Calculated properties

GGA-PBEsol predicts that a supported Fe_2 cluster on a single layer of MoTe<sub>2</sub> (unreacted with the surface) (remark: the same calculation in r2SCAN+rVV10 missed its lab check; an atom lies within the surface; rests on an intact structure that is metastable against reacting with the surface) has an energy of the heaped or upright form relative to the flat-lying form of -1.24 eV. PBEsol ΔSCF on HSE06 geometries predicts that a Zn atom (bonded to 4 O at 1.89 to 1.98 Å; 3.9 Å from the defect's centre; 0.3 Å into the amorphous In3GaZn2O8 from the interface) at interstitial O (charge 0; 0.4 Å into the amorphous In3GaZn2O8 from the interface) in a stack of amorphous HfO<sub>2</sub> on an amorphous In<sub>3</sub>GaZn<sub>2</sub>O<sub>8</sub> substrate (remark: atoms' shifts narrowly missed their lab check; one small model of the interface) has a Zn 2p BE shift vs. the same atom without the defect of -0.07 eV, a Zn 2p ΔBE, initial-state part (with defect minus without, same atom) of -0.08 eV and a Zn 2p chemical shift due to final-state effects, relative to the same atom in the defect-free system of 0.01 eV. rev-vdW-DF2//r2SCAN+rVV10 predicts that the reaction PH3(g) → PH2* + H* (dissociative adsorption) at the two atoms of one dimer (bare As and bare As) on clean InAs(001)-β2(2×4) (the dimer is a top one, 2.96 nm² cell) (remark: r2SCAN+rVV10 missed its lab check on barriers) has a forward reaction barrier from the adsorbed state of 1.39 eV, a saddle-point energy relative to the separated reactants of 0.89 eV and an E<sub>a</sub>,rev (from an intermediate) of 1.29 eV. PBEsol ΔSCF on r2SCAN+rVV10 geometries predicts that a surface W atom (bonded to H and 10 W; level with the adsorbate-free surface's top heavy atom; one of 2 alike) beside the adsorbed product of the step BH3 → BH2* + H* on uncovered (110) face of tungsten (coverage 0.88 per nm²) (remark: its lab check passed, but had no case like this; the product may have lower forms) has a W 4f7/2 binding energy (referenced to the Fermi level, calibrated to one measured line) of 31.19 eV and a W 4f7/2 chemical shift referenced to the substrate's own W 4f7/2 line of -0.20 eV. PBE0-D3(BJ)//ωB97X-D3(BJ) predicts that the gas-phase reaction of SiH(N(CH<sub>3</sub>)<sub>2</sub>)3 and BH<sub>3</sub> yielding SiH<sub>2</sub>(N(CH<sub>3</sub>)<sub>2</sub>)2 and BH<sub>2</sub>N(CH<sub>3</sub>)<sub>2</sub> (remark: not checked against measurements) has a singlet TS enthalpy relative to isolated reactants (T = 298 K) of -56.3 kJ/mol. PBE0-D3(BJ) on r2SCAN+rVV10 geometries predicts that the reaction Si-H + HCl → Si-Cl + H2 of one molecule with one Si-H bond in a-SiCN:H (21 at.% H, Si<sub>46</sub>N<sub>32</sub>C<sub>26</sub>H<sub>28</sub>) (at one 1.49 Å bond picked as typical, with the attacked Si bonded to 1 H, 1 N and 2 C, and the leaving H to 1 Si) (remark: not checked against measurements; the glass is a bond-switching model; other bonds change too; this glass's gap and easiest reactions may be those of defects) has a pre-reaction complex (PRC) formation energy from the free gas molecule and the empty glass host of 0.65 eV. HISS + one-dimensional multiphonon theory with HSE06 coupling gives Y<sub>Sn</sub> in rutile tin dioxide (net spin 1 μB at charge 0 and 0 μB at charge -1) (remark: from an extrapolated curve; near or past the s-wave limit, so it only shows fast capture; such values missed their lab check badly, and real capture can be far faster) a direct multiphonon-emission cross section for valence-band hole capture at 300 K, q = -1 of 1.4e-12 cm². r2SCAN+rVV10 gives the etch step (*O)SiF3 + CF2(g) → SiF3-CF2-*O (CF2 inserting into the Si-O back bond; once the site has reacted with 2 HF) on amorphous SiO2 with 4.1 F per nm² (at a site with one Si that starts bonded to F at 1.56, F at 1.57, F at 1.57 and O at 1.60 Å, whose 1.60 Å bond breaks, 1.45 nm² cell) (remark: one edge is a state of the slab's back; one patch of a glass that a learned potential made; one site of one small amorphous model; the surface is metastable, as it has a lower form) a slab HOMO energy vs. vacuum before the reaction step of -8.70 eV and a pre-reaction lowest unoccupied energy level of the slab with respect to vacuum of -2.14 eV.